ordered CuIn0.5Ga0.5SeTe (C2, #5)
functional: r2SCAN
volume: 25.9 Å³ per atom

W3NbS4Se4 (P-6m2, #187), neutral V(Se) center (site 1 of 2), relative to the pure elements, supercell of 36 atoms
functional: rev-vdW-DF2
formation energy: 2.93 eV

Mo2Ti2NbS10 (Cm, #8), atomically thin sheet, 1-layer
functional: r2SCAN+D3(BJ)
cleavage energy: 0.46 J/m²

AgFeY3 (P2_1/m, #11), (010)-oriented surface, 5.7 Å thick
functional: PBEsol
surface energy: 1.11 J/m²

In2AlAs2Sb (I-4m2)
functional: HSE06
calculated widest gap near the Fermi level: 0.713 eV
calculated gap between filled and empty levels: 0.713 eV

AlPtMo3Nb3 (R3, #146), Pb(Al) center, substitution level 1/4
functional: r2SCAN
density of states within about 0.4 eV of the Fermi level: 0.987 states/eV per atom

AlAu2Pd5 (I4/mmm, #139)
functional: LAK
density of states within about 0.4 eV of the Fermi level: 0.633 states/eV per atom

RuV7 (Im-3m, #229), neutral Vac(V) center (next to 8 V), supercell size: 32 atoms
functional: PBEsol
density of states within about 0.4 eV of the Fermi level: 1.214 states/eV per atom

V3Mn2Al2 (R-3m), neutral Mn-on-Al antisite, 28-atom cell, from the pure elements
functional: r2SCAN
remark: doubtful: the cells may be in different spin or electronic states, so their differences needn't come from the stated change
formation energy: 0.62 eV

AuPdYMg, (110)-oriented film, t ≈ 12 Å, outermost Au atoms replaced with Zn
functional: PBEsol
mean distance to the nearest neighbour: 2.806 Å
height between the outermost atoms: 9.789 Å
distance from a replaced site to the nearest atom of the rest of the film: 2.851 Å

Ga5NPAs3 (Cm, #8)
functional: HSE06
lattice constant a: 12.66 Å
lattice constant b: 3.831 Å
lattice constant c: 9.352 Å
density: 5.234 g/cm³
mean distance to the nearest neighbour: 2.237 Å
β of the conventional cell: 120.1 °

ordered Pb4SnS4Te0.5Se0.5 (Amm2, #38)
functional: HSE06
volume: 28.0 Å³ per atom

MnPt3O8 (R-3m)
functional: GAM
remark: not the ground state
net magnetic moment: 0.25 μB per atom

ordered Ga0.25Al0.75P0.5As0.5 (Amm2, #38), neutral P(Ga) center, relative to the pure elements, supercell of 32 atoms
functional: r2SCAN
formation energy: 2.89 eV

ordered BaPbHf1.5Zr0.5O6 (P-4m2, #115)
functional: r2SCAN
volume: 14.4 Å³ per atom

ordered W0.5Mo0.5S1.5Se0.5 (C2/m, #12)
functional: rVV10
remark: doubtful
mean electron effective mass: 0.60 electron masses